HSE06 gives ordered Hf0.875Ti0.125O2 (P1) a calculated band gap of 4.9 eV. HSE06 gives HfN2Zn (Pna21) a calculated band gap of 3.6 eV. r2SCANh gives zinc blende magnesium sulfide a calculated band gap of 4.7 eV. HSE06 gives Ga2O9V4 (P-3c1) a calculated band gap of 2.3 eV. HSE06 predicts that Bi3SbTe6 (R3m) has a calculated band gap of 0.8 eV. HSE06 predicts that strontium magnesium fluoride (SrMgF4) (Cmc21) has a calculated band gap of 9.2 eV. HSEsol predicts that ordered CuGaTe1.5Se0.5 (C2) has a calculated band gap of 1.3 eV. HSE06 gives Ca16Mg7FeBi16 (P1) a calculated band gap of 1.0 eV. r2SCAN gives AgGa2Mg5 (Pbam) a calculated band gap of 0.0 eV. G0W0 with spin-orbit coupling gives Hg2BeTe3 (Cmc21) a calculated band gap of 1.1 eV. HSE06+D3 predicts that CdGaSbS (Pca21) has a calculated band gap of 1.6 eV. G0W0 with spin-orbit coupling predicts that AgRb2S4V (Fddd) has a calculated band gap of 2.8 eV. r2SCANh predicts that ordered Ga0.75Al0.25Nb3O9 (Cm) has a calculated band gap of 3.9 eV. r2SCAN+rVV10 predicts that ordered HgTe0.8S0.2 (Imm2) (remark: without spin-orbit coupling) has a calculated band gap of 0.0 eV. r2SCAN+rVV10 predicts that NbPt3 (Pmmn) has a calculated band gap of 0.0 eV. G0W0 with spin-orbit coupling predicts that CdGa6Te10 (C2) has a calculated band gap of 1.5 eV.